Computed values

* monoclinic Y3Cu4Zn2 (C2/m, No. 12): DFT-r2SCAN density of states N(E) averaged over approximately E_F ± 0.2 eV 0.686 states/eV per atom
* (010) monoclinic Y2CoSi2 surface (C2/m, No. 12), thickness t = 6.1 Å: HSE12 (remark: doubtful: it includes the strain energy of another functional's geometry) surface energy σ 1.7 J m⁻²
* triclinic ordered RbAsS0.5Se1.5 (P1, No. 1), lead incorporated on the arsenic sublattice (site 1 of 2), 1 of 8 replaced: r²SCAN+rVV10 net spin magnetisation per cell 1 μB, largest local magnetic moment (spin contribution) 0.190 μB
* Ta2Mo5C3N4 (P-6m2): optB88-vdW density of states N(E) averaged over approximately E_F ± 0.4 eV 0.429 states/eV per atom
* (100) orthorhombic BaInSb surface (Pnma, No. 62), thickness t = 8.2 Å: WC (remark: doubtful: it includes the strain energy of another functional's geometry) surface energy σ 0.7 J m⁻²
* monoclinic Bi3SbS2Se2Te2 (Cm, No. 8): r²SCAN+D3(BJ) ΔE_f -0.4 eV/atom
* Ta5W4Pt (P4/mmm), (110) surface, 6.9 Å film: SG4 density of states N(E) averaged over approximately E_F ± 0.2 eV 0.954 states/eV per atom
* (11-20) rhombohedral ordered Cd0.5Zn0.5S0.75Te0.25 surface (R3m, No. 160), thickness t = 8.1 Å: DFT-HSE06 ionization potential (IP) 6.0 eV
* monoclinic PbCuF4 (C2/m, No. 12): LDA+U net magnetic moment μ 0.2 Bohr magnetons per atom
* trigonal Fe2Al (P-3m1, No. 164): OFR2 density of states N(E) averaged over approximately E_F ± 0.2 eV 0.477 states/eV per atom, mean magnitude of the group velocity on the Fermi surface 5.046 10⁵ m/s, near-E_F spin polarization -15.09 %, largest local magnetic moment (spin contribution) 2.232 μB
* tetragonal ordered Mg0.5Cd0.5S0.5Te0.125Se0.375 (I4/mmm, No. 139): PET-MAD-S 1.6 (machine-learned potential) Hill-averaged shear modulus G_H 36.16 GPa, polycrystalline Young's modulus (Hill) 92.37 GPa, max. Γ phonon freq. (computed cell) 284.8 1/cm, Poisson's ratio (Hill) 0.277, longitudinal sound velocity v_l (polycrystalline) 4.816 km/s, aggregate shear-wave velocity V_S 2.674 km/s
* BaZnAlSi2 (I-4m2): DFT-r2SCAN atomic volume 21 Å^3/atom
* triclinic Sn2Si5 (P1, No. 1), boron incorporated on the silicon sublattice (site 10 of 10), 1 of 20 replaced: TM (remark: doubtful: it includes the strain energy of another functional's geometry) substitution energy E_sub 0.4 eV
* triclinic Ba3Pt4Zn7 (P-1, No. 2), neutral zinc-on-platinum antisite (7-fold site), 28-atom supercell, referenced to the pure elements: DFT-HSE06 (remark: doubtful: it includes the strain energy of another functional's geometry) energy of formation 1.9 eV
* AlB2-type CrB2 (P6/mmm, No. 191), titanium incorporated on the chromium sublattice, 1 of 8 replaced: DFT-PBEsol (remark: doubtful) density of states N(E) averaged over approximately E_F ± 0.4 eV 0.623 states/eV per atom, near-E_F spin polarization 33.85 %, net spin magnetisation per cell 5.016 μB, largest local magnetic moment (spin contribution) 1.020 μB
* tetragonal Gd2Au2Sn (P4/mbm, No. 127), bismuth incorporated on the tin sublattice, 1 of 6 replaced: DFT-PBEsol density of states N(E) averaged over approximately E_F ± 0.4 eV 1.055 states/eV per atom, near-E_F spin polarization -53.58 %, net spin magnetisation per cell 84.79 μB, largest local magnetic moment (spin contribution) 6.964 μB